{"formula": "SrAg2SnSe4", "sg": "I-42m", "case": "on the lattice of CaAg2SnSe4", "xc": "DFT (r2SCAN)", "avg. NN distance rNN [Å]": 2.608, "average distance from the Sr site to its 4 nearest neighbors [Å]": 2.985}
{"formula": "Rb2NaTa3S9", "sg": "P-3m1, no. 164", "xc": "DFT (r2SCAN)", "near-Fermi-level density of states (DOS, window half-width ≈ 0.4 eV) [states/eV per atom]": 0.284}
{"formula": "Mg4VO5", "sg": "I4/m, no. 87", "case": "ferromagnetic alignment", "xc": "DFT (r2SCAN)", "net magnetic moment μ [μ_B/atom]": 0.30}
{"formula": "TiPdGe", "sg": "P-62m", "case": "+2.4% uniaxial strain along [0001], other dimensions held", "xc": "r²SCAN+SOC", "near-Fermi-level density of states (DOS, window half-width ≈ 0.2 eV) [states/eV per atom]": 0.535, "E_strained − E_unstrained [meV atom⁻¹]": 5.879, "uniaxial stress σ (positive in tension) [GPa]": 4.717}
{"formula": "Sc4Ir2Zn", "sg": "R-3m, no. 166", "xc": "optB88-vdW", "near-Fermi-level density of states (DOS, window half-width ≈ 0.2 eV) [states/eV per atom]": 0.720}
{"formula": "CaTiO3", "sg": "P4mm, no. 99", "xc": "hybrid DFT (HSE06)", "theoretical Eg (direct) [eV]": 4.512, "experiment": "CaTiO3 (orthorhombic perovskite, Pnma): smallest direct gap = 3.5 eV (Gamma-Gamma, approximate)"}
{"formula": "Co5CuAl6", "sg": "Cmmm, no. 65", "xc": "hybrid DFT (HSE06)", "remark": "doubtful", "ΔHf [eV per atom]": -0.48}
{"formula": "CdNb2O6", "sg": "C2/m, no. 12", "xc": "hybrid DFT (HSE06)", "theoretical Eg (direct) [eV]": 4.826, "median ħω of optical transitions [eV]": 8.869}
{"formula": "YSc2O3", "sg": "P-3m1, no. 164", "xc": "MACE-MPA-0 (machine-learned potential)", "volume per atom [Å^3/atom]": 12.3}
{"formula": "hexagonal SrNiO3", "sg": "P63/mmc", "xc": "HISS", "remark": "doubtful", "direction-averaged hole mass mh (harmonic mean) [m0]": 1.931}
{"formula": "NaSbV4O12", "sg": "P-1, no. 2", "case": "(001) in-plane biaxial strain of +2%", "xc": "hybrid DFT (HSE06)", "theoretical Eg (direct) [eV]": 2.539}
{"formula": "Hf2ZrSnO8", "sg": "I-42m, no. 121", "xc": "DFT-PBEsol", "ΔHf [eV per atom]": -3.12}